Calculated properties

Q: What does r²SCAN+D3(BJ) give for an atomically thin sheet of VSe2H [R3m, #160] (1L)?
A: The ionization energy is 6.09 eV.

Task: estimate the hybrid DFT (HSE06) result for a Sn_Ti center in a sheet of HfZrTi2S8 (on 1 of 6 sublattice sites).
Answer: ionization energy 6.85 eV

Q: What does EV93 give for a (11-20)-oriented surface of YScCS [R3m, #160] (thickness t = 7.1 Å)?
A: The ionization energy is 3.09 eV.

Task: estimate the DFT (r2SCAN) result for a (11-20)-oriented surface of CaCdPH [P63mc, #186] (thickness t = 6.3 Å).
Answer: ionization energy 4.64 eV

Task: estimate the r²SCAN+rVV10 result for a (1 1 0)-oriented surface of ZrNiGe half-Heusler (thickness t = 8.2 Å).
Answer: ionization energy 3.94 eV

Task: estimate the hybrid DFT (HSE06) result for a (0 1 0)-oriented surface of Bi2InS4I [C2/m, #12] (thickness t = 9.8 Å).
Answer: ionization energy 6.22 eV

Q: What does hybrid DFT (HSE06) give for a (1 0 0)-oriented surface of BaYNO [Pca21, #29] (thickness t = 10.7 Å)?
A: The ionization energy is 3.11 eV.

Task: estimate the HSE06+D3 result for an atomically thin sheet of Ga4TeS3 [Cm, #8] (2-layer) (remark: doubtful).
Answer: ionization energy 5.33 eV

Q: What does DFT (r2SCAN) give for a (0 1 0)-oriented surface of KTl2Br3 [Immm, #71] (thickness t = 16.4 Å)?
A: The ionization energy is 5.64 eV.

Q: What does BEEF-vdW give for an atomically thin sheet of In7GaSe5S3 [Pm, #6] (2-layer) (remark: doubtful)?
A: The ionization energy is 5.91 eV.

Task: estimate the r²SCAN+rVV10 result for a sheet of Ge2SeTe [Pmc21] (2 layers) (remark: doubtful: the cells may differ in a second way, such as a distortion that only some of them made, so their differences needn't come from the stated change).
Answer: ionization energy 4.36 eV

Q: What does optB88-vdW give for the (001) surface of SiGe [C2/m] (20.1 Å film, hydrogen-capped) (remark: doubtful: the cell's symmetry or starting geometry may have kept it from a lower structure)?
A: The ionization energy is 4.78 eV.

Task: estimate the hybrid DFT (HSE06) result for a sheet of GaSe.
Answer: ionization energy 6.03 eV

Q: What does hybrid DFT (HSE06) give for the (010) surface of HgZn2Se3 [Cc] (12.3 Å film)?
A: The ionization energy is 6.12 eV.

Task: estimate the DFT-PBEsol result for a (1 0 0)-oriented surface of Zn2SnGeAs4 [I-4, #82] (thickness t = 5.7 Å).
Answer: ionization energy 4.97 eV

Q: What does DFT-PBEsol give for a (1 0 0)-oriented surface of Ga2AlP3 [C2, #5] (thickness t = 11.6 Å)?
A: The ionization energy is 5.43 eV.